Within RPBE, a F adatom on Nb(110) (remark: the same calculation in r2SCAN+rVV10 missed its lab check on barriers) is found to have a hopping barrier along the easiest diffusion direction of 0.124 eV.
Within r2SCAN ΔSCF, the S–vacancy complex (S_O–V_O) in monoclinic hafnium dioxide (charge -2, on the O site with 3 Hf at 2.04 to 2.14 Å, atom: S with 4 Hf at 2.39 to 2.50 Å and 6 O at 2.54 to 3.04 Å, part of the defect) (remark: such values missed their lab check, which had only other elements) is found to have a S 2p XPS chemical shift vs. S on the O site (q = 0) of -0.33 eV, an initial-state contribution to the S 2p core-level shift relative to substitutional S on the O site in charge state 0 of -0.13 eV and a final-state relaxation contribution to the S 2p BE shift (reference: S on the O sublattice at charge 0) of -0.20 eV.
In on Ga's site next to interstitial N in wurtzite GaN (P63mc) (net spin 2 μB at charge +1 and 1 μB at charge 0, in a metastable form at charge 0) was studied in DD-r2SCAN (remark: the pair isn't bound at some charges; such values missed their lab check), where its vertical emission energy for radiative capture of an electron by the defect in charge state +1 equals 0.51 eV, its vertical photoionisation energy for electron release from charge state 0 equals 2.57 eV, its photon energy of vertical emission on hole capture at charge 0, if radiative equals 1.12 eV and its vertical photoionization energy for hole emission from charge state +1 equals 3.18 eV.
Within BEEF-vdW + harmonic transition-state theory on rescaled rev-vdW-DF2 geometries and vibrations, inward diffusion of H at the Pd(111) surface (the most weakly bound atom of an adsorbed layer of 15.1 H atoms/nm² (9 per cell), with the others left on the surface, from its most stable site on the surface to that up to 2.15 Å deep, no tunneling) (remark: not checked against measurements) is found to have a base-10 logarithm of the rate constant in s⁻¹ at 200 °C of 8.8, a base-10 logarithm of the rate constant in s⁻¹ at 300 °C of 9.5 and a base-10 logarithm of the rate constant in s⁻¹ at 400 °C of 10.1.
Within DFT-HSE06, a N dopant on an O site in HfZrO₄ (hafnium zirconate) (Pc) (2Hf+2Zr-coordinated O site (mean 2.19 Å), net spin polarization 1 μB in the +6 charge state and 0 μB in the +5 charge state) (remark: it has rearranged away from the named sites; one charge is never the lowest (negative U); an unsure charge correction; the carrier changes its orbital on the way; a lower structure may be missing; the host also self-traps holes; from an extrapolated curve; such barriers missed their lab check, and real ones can be far lower) is found to have a Marcus barrier for hole capture in charge state +5 of 0.25 eV.
The etch step (*Ge)2(*GeF)GeF + NH3(g) → (*Ge)2(*GeF)Ge(NH2) + HF(g) (NH3 replacing F) on germanium (100) surface in the 2×1 reconstruction with one fluorine atom at each end of every dimer (1.28 nm² surface cell) was studied in r2SCAN+rVV10 (remark: this method missed its lab check on barriers; a lower path may exist), where its activation barrier relative to the adsorbed reactants equals 0.45 eV, its E_TS (relative to separated reactants) equals -0.49 eV, its E_a,rev (from an intermediate) equals 0.20 eV and its effective barrier (largest energy rise from an earlier to a later state along the pathway, including desorption) equals 1.18 eV.
methanol adsorbed on clean NiO(100) (associative (non-dissociative) adsorption at 0.73 nm⁻²) was studied in r2SCAN+rVV10 (remark: no Hubbard U), where its shortest bond from adsorbate O to surface Ni equals 2.08 Å, its largest change in C-O bond length on adsorption equals 0.014 Å, its largest change in O-H bond length on adsorption equals 0.010 Å and its largest change in C-H bond length on adsorption equals -0.006 Å.
Within HISS + one-dimensional multiphonon theory with HSE06 coupling, a P dopant on a Si site in Si₂N₂O (disilicon dinitride oxide) (Cmc2₁) (total magnetic moment 1 μB for q = 0 and 0 μB for q = -1) (remark: one charge is never the lowest (negative U); it has rearranged away from the named sites; one vibration describes it poorly; such values missed their lab check badly, and real capture can be far faster) is found to have a σ_n (direct multiphonon, 300 K, q = 0) of 9.6e-15 cm².
The recoil ejection of TiH from the surface of H-modified TiN(100) (1.4 H nm⁻² added to the bare surface) (TiH with 5 Ti-N bonds to the surface given 8.95 eV of translational energy straight out along the normal, its Ti starting 1.75 Å under the highest atom, single run in a 0.71 nm² cell at 0 K) was studied in r2SCAN molecular dynamics, where its magnetisation integrated within the TiH group's atomic spheres at t = 119.8 fs equals 2.06 μB and its magnetisation integrated within the TiH group's atomic spheres at t = 157.3 fs equals 2.07 μB.
NH₃* + Br* → NH₂* + HBr* over Mo(321) at an Br precoverage of 6.3 per nm² (surface cell area 1.11 nm²) was studied in r2SCAN+rVV10//rev-vdW-DF2 (remark: the same calculation in rev-vdW-DF2 missed its lab check on clean surfaces' barriers; the layer rearranges into a higher form than its reference, and a lower one may exist), where its E_TS − E_IS, with the reactants adsorbed separately as the initial state equals 1.84 eV.
Within PBEsol + Kubo-Greenwood, randomly placed interstitial C atoms in CoSi2 (Fm-3m) (2.9 per 100 lattice sites, begun on the site that a DFT search chose, atoms at rest, averaged over directions) (remark: not checked against measurements; the interstitials may not be on their most stable site; another site could change it twofold or more) is found to have a ρ_0 of 28.1 μΩ cm and a ρ_res/c (c = defect concentration) of 9.7 μΩ cm per % of sites.
Within r2SCAN+rVV10//rev-vdW-DF2, the reaction AlH2(EtCp)* → AlH(EtCp)* + H* on Al-terminated Ni2Al3(10-11) (remark: this method puts whole depositions too far uphill; an adsorbate's ring lies on the surface, and has nearly left its metal) is found to have a ΔE of reaction with adsorbates at infinite separation of 0.17 eV.
gaseous RhH(CO)3 (name: tricarbonylhydridorhodium) was studied in binary-encounter-Bethe (BEB) theory on G0W0 levels//ωB97X-D3(BJ) (remark: not checked against measurements), where its maximum total electron-impact ionization cross section equals 15.6 Å² and its electron energy E_max at peak ionization cross section equals 86 eV.
Within rev-vdW-DF2, the band of the symmetric C-H stretch of CH2 bonded to O and Ru (one mode per cell) at the reacting site after the step OMe* → H2C=O* + H* (earlier: OMe is adsorbed alone) on adsorbate-free Ru(0001) (cell area 1.0 nm²) (remark: such values missed their lab check in r2SCAN+rVV10; the product may have lower forms) is found to have a wave number (harmonic) of 2888 1/cm.
Within rev-vdW-DF2//r2SCAN+rVV10, the reaction HCl(g) → HCl(surface, split or whole) on hydroxylated α-Al2O3(1-102), with 4.1 terminal OH and 4.1 bridging OH per nm², after adsorbing 0.8 HCl per nm² (1.22 nm² cell) (remark: not checked against measurements; the starting surface has a lower form) is found to have a coverage-averaged reaction energy, 0 → this coverage of -2.07 eV.
Within harmonic transition-state theory on r2SCAN+rVV10//rev-vdW-DF2, the reaction Ti(N(CH3)2)4* → Ti(N(CH3)2)3* + N(CH3)2* on Si-terminated C54-TiSi2(111) precovered with 8.8 Si per nm² (1.82 nm² cell) (remark: the same calculation in rev-vdW-DF2 missed its lab check on clean surfaces' barriers; the surface itself rearranges; the barrier may be far too high, as the path may not begin at the reactant's lowest pose; the search may have missed a lower arrangement of the layer) is found to have a log10 of the reverse rate constant in s⁻¹ at 300 °C, per site at unit coverages of 0.7.
Within r2SCAN+rVV10, the reaction Zr-O-H* + TiCl4 → Zr-O-TiCl3* + HCl (next cycle's ligand exchange; following O-H* + ZrCl4 → O-ZrCl3* + HCl and then O-ZrCl3* + H2O → O-ZrCl2(OH)* + HCl and then O-ZrCl2(OH)* + H2O → O-ZrCl(OH)2* + HCl and then O-ZrCl(OH)2* + H2O → O-Zr(OH)3* + HCl; the grafted Zr is bonded to one O and one OH of the surface) on α-cristobalite SiO2(101) with 4.9 single silanols per nm² (1.63 nm² cell) (remark: not checked against measurements) is found to have an E(pre-reaction complex) − E(surface) − E(gas-phase reactant) of -1.52 eV and a ΔE_rxn (separated reactants → separated products, best site found) of -0.48 eV.
The reaction Ti-O + H2 → Ti-H + H-O of one molecule with one Ti-O bond in non-crystalline SrTiO₃ (attack on Ti in one TiO5 unit, breaking a representative 1.99 Å bond to O with 2 Ti and 2 Sr neighbors at 86°, 97° and 101° to that bond) was studied in r2SCAN+rVV10 (remark: not checked against measurements; a learned potential made the glass; the search is unsure in glasses with a metal), where its ΔE(free molecule + empty glass → pre-reaction complex) equals 0.51 eV.
Within DFT-r2SCAN, the oxygen vacancy with an added hydrogen atom near the interface of SiO₂ deposited on the polar faces of GaN (SiO₂/GaN interface #1 (Ga-polar, (0001)), 5.8 Å on the amorphous SiO₂ side) (remark: one site in one model; not checked against measurements) is found to have a dissociation energy for release of a free H atom, defect charge q = 0 in both initial and final states of 2.29 eV and an energy cost of removing the bound H as a free atom with E_F at the conduction band edge of GaN of 2.90 eV.
Sr on Si's site in diamond cubic Si (Fd-3m) (charge +1, 1 unpaired electron, Sr relaxed off the site) was studied in DFT-r2SCAN (remark: rough, as its spin state depends on the k-points; rough, as an atom is too loosely held to be harmonic), where its Sr–Si bond-stretching force constant k (2 closest Si among the neighbours of Sr and of its original site) equals 4.2 eV/Å² and its Sr–Si bond-stretching force constant (3rd to 4th closest Si atoms among the neighbours of Sr and of its original site) equals 2.9 eV/Å².
gaseous GeCl3(NMe2) (name: trichloro(dimethylamino)germane) was studied in binary-encounter-Bethe (BEB) theory on G0W0 levels//ωB97X-D3(BJ) (remark: not checked against measurements), where its Maxwell-averaged electron ionisation rate coefficient ⟨σv⟩ at T_e = 2 eV equals 3.8e-16 m³/s, its Maxwell-averaged electron ionisation rate coefficient ⟨σv⟩ at T_e = 3 eV equals 3.6e-15 m³/s, its Maxwell-averaged electron ionisation rate coefficient ⟨σv⟩ at T_e = 5 eV equals 2.6e-14 m³/s and its Maxwell-averaged electron ionisation rate coefficient ⟨σv⟩ at T_e = 10 eV equals 1.4e-13 m³/s.
Within DFT-PBEsol, Mn diffusion along the coincidence interface of Cu(111) with Al-terminated α-Al2O3(0001) (matched at 13:4 surface cells, rotated by 13.9°, Al2O3 strained by -4.2% and -4.2%) (remark: the same calculation in r2SCAN missed its lab check; an idealized interface; the cell's two interfaces act on each other across the thin layer) is found to have a Mn–V pair migration energy along [1̄01] (Cu sites) of 1.65 eV, a Mn–V pair migration energy along [12̄1] (Cu sites) of 1.65 eV, an activation energy for migration of the Mn interstitial or interstitialcy along [1̄01] of 1.25 eV and an activation energy for migration of the Mn interstitial or interstitialcy along [12̄1] of 1.25 eV.
the clean GaAs(110) surface with an adsorbed Nb_3 cluster (lowest-lying isomer found, unreacted with the support) was studied in DFT-PBEsol (remark: the same calculation in r2SCAN+rVV10 missed its lab check; an atom lies within the surface; the flat form isn't level), where its energy released per atom when isolated adatoms aggregate into the cluster (positive if exothermic) equals 1.32 eV and its energy per atom above the bulk-metal reference equals 1.21 eV.
Within DFT-r2SCAN, Be on Si's site next to interstitial O in 4H-SiC (P63mc) (4H polytype, charge 0, on the Si site with 4 C at 1.89 to 1.90 Å) is found to have an avg. Bader charge (2 C sites, 1.9 Å from defect center) of -1.59 e, a Bader atomic charge at a single C site (distance to defect centre: 2.0 Å) of -2.79 e, a Bader atomic charge at a single C site (distance to defect centre: 2.1 Å) of -2.80 e, a Bader atomic charge at a single Si site (distance to defect centre: 2.9 Å) of 2.74 e, an avg. Bader charge (2 Si sites, 3.0 Å from defect center) of 2.66 e and an avg. Bader charge (5 Si sites, 3.1 Å from defect center) of 2.76 e.